{"formula": "amorphous phase of InGaZnO4 (3 K/ps quench)", "case": "In atom (bonded to 5 O; 2.53 Å from the defect) at an O vacancy holding one H (charge +1; as H on metal; the missing O was bonded to 3 In and 1 Zn; nearest metals In at 2.1 Å, In at 2.1 Å, In at 2.5 Å, Zn at 2.7 Å and Ga at 3.1 Å)", "xc": "HSE06 on r2SCAN geometries", "remark": "such values missed their lab check, which had only other elements; a learned potential made the glass", "quadrupole coupling C_Q of ¹¹⁵In [MHz]": 223}